With r2SCAN, we obtain for Ca2Ru12P7 in P-6, hexagonal a stiffness coefficient c11 of 342 GPa, a stiffness coefficient c12 of 193 GPa, a stiffness coefficient c13 of 152 GPa, a stiffness coefficient c33 of 315 GPa and a stiffness coefficient c44 of 130 GPa.
With r2SCAN, we obtain for Ca3Mg4Au4 in Immm, orthorhombic a bulk modulus K of 57 GPa.
Calculations on CaCu2ZnSi in Imm2, orthorhombic with r2SCAN yield an imaginary dielectric function ε_2 (interband only) at 0.5 eV of 24, an imaginary dielectric function ε_2 (interband only) at 0.75 eV of 13, an imaginary dielectric function ε_2 (interband only) at 1 eV of 17, an imaginary dielectric function ε_2 (interband only) at 1.25 eV of 18, an imaginary dielectric function ε_2 (interband only) at 1.5 eV of 26 and an imaginary dielectric function ε_2 (interband only) at 2 eV of 17.
Calculations on Sc6Ga2ON in Fm-3m, cubic with r2SCAN yield a per-atom electron population of the occupied O(2p) states of 4.9, an O 2p-band center vs. E_F (occupied states) of -7.22 eV, a per-atom electron population of the occupied N(2p) states of 4.2 and a N 2p-band center vs. E_F (occupied states) of -4.89 eV.